DFT results

According to AM05, AlAgS2 in #160 has an E − E(Ama2) of -93.89 meV/atom.